Simulation summary

Task: estimate the r2SCAN+rVV10 result for Ca5Bi3O (I4/mcm).
Answer: volume 28.1 Å3/atom

Task: estimate the r2SCAN+rVV10 result for Ba8IrZn2 (C2/m).
Answer: volume 49.8 Å3/atom